{"formula": "Ba3SiI2", "sg": "Fddd", "case": "(010) surface, 3.5 Å thick layer", "xc": "HISS", "electron affinity [eV]": 1.89}
{"formula": "HfPt2Se3Te3", "sg": "Cm", "case": "sheet, 1 layer", "xc": "r2SCAN+D3(BJ)", "remark": "doubtful", "electron affinity [eV]": 4.49}